Calculated properties

Crystal; Symmetry; Case; Theory; γ_surf [J m-2]
Ca3AgGa3Sn2(10-10) surface; P-62m; 6.3 Å film; PBEsol; 0.9